| crystal | space group | case | method | remark | total spin moment per cell [μB] | maximum spin magnetic moment on a single atom [μB] |
|---|---|---|---|---|---|---|
| Sn₃ZrS₄Se₄ | P3m1 | chlorine-for-sulfur substitution (site 1 of 4), 1 in 12 | DFT (LDA) | doubtful | 0.000 | 0.000 |
| δ-gallium selenide | - | silicon-for-gallium substitution (site 1 of 4), 12.5% Si | rev-vdW-DF2 | doubtful | 0.173 | 0.020 |
| W₂CaBaO₈ | I4̄ | indium-for-calcium substitution, 1 in 4 | DFT (r2SCAN) | - | 1 | 0.308 |
| AlGaN₂ | P3m1 | neutral interstitial nitrogen, 48-atom cell | AM05 | - | 1 | 0.355 |
| PbSn2O3 | P4/nmm | In substituting for Sn (site 2 of 2), 1 in 8 | rev-vdW-DF2 | doubtful | 0.304 | 0.062 |
| SnTiSe₄ | P3m1 | neutral interstitial tin, 24-atom cell | r2SCAN+rVV10 | doubtful | 0.336 | 0.268 |
| willemite-II silicon nitride | - | neutral interstitial nitrogen, 28-atom cell | DFT (PBEsol) | - | 1 | 0.322 |
| ZrHfSe₄ | - | neutral vacant hafnium site in a sheet, 36-atom cell | DFT (PBEsol) | doubtful: the moment doesn't fit the electron count, so bands are partly filled on this k-mesh | 1.5 | 0.200 |
| AlGa₅P₃As₃ | Pmm2 | neutral gallium-on-phosphorus antisite defect (site 1 of 3), 24-atom cell | DFT (PBEsol) | doubtful | 0.468 | 0.082 |
| Ge₅Si₃ | P3m1 | neutral vacant germanium site (site 2 of 5), 32-atom cell | DFT (PBE) | doubtful: the moment doesn't fit the electron count, so bands are partly filled on this k-mesh | 0.555 | 0.031 |
| 2H-tungsten diselenide | - | neutral tungsten-on-selenium antisite defect, 24-atom cell | B3LYP | doubtful | 0.500 | 0.504 |
| AuLiS | Fddd | cadmium-for-lithium substitution, 1 in 8 | DFT (r2SCAN) | doubtful: the moment doesn't fit the electron count, so bands are partly filled on this k-mesh | 0.778 | 0.135 |
| ZrSnS₂Se₂ | P3m1 | niobium-for-tin substitution, 1 in 4 | vdW-DF2 | doubtful: the moment doesn't fit the electron count, so bands are partly filled on this k-mesh | 0.555 | 0.237 |
| antifluorite lithium selenide | Fm3̄m | iodine-for-selenium substitution, 1 in 16 | DFT (PBE) | doubtful | 0.185 | 0.001 |
| WMoS4 | P-6m2 | neutral Mo vacancy, 24-atom cell | rev-vdW-DF2 | doubtful: the moment doesn't fit the electron count, so bands are partly filled on this k-mesh | 1.816 | 0.240 |
| Cd₆Se₅Te | P1 | neutral vacant cadmium site (site 6 of 6), 24-atom cell | DFT (PBE) | doubtful: the moment doesn't fit the electron count, so bands are partly filled on this k-mesh | 1.006 | 0.110 |